monoclinic ZrO₂, Oᵢ–Nb_{Zr} center, charge -2, spin 1/2, about C1 symmetry, nucleus: Zr with 8 O at 2.08 to 2.52 Å, 3.39 Å from the atom with the most spin
functional: HSE06
remark: hardly checked against measurements for such a metal; the isotropic part is numerically unsure by about 3 MHz; the isotropic part lacks core polarization
A(⁹¹Zr) principal value (smallest in magnitude): -11.2 MHz
⁹¹Zr principal hyperfine coupling constant of intermediate magnitude: -12.6 MHz
largest-magnitude principal value of the ⁹¹Zr hyperfine tensor: -12.8 MHz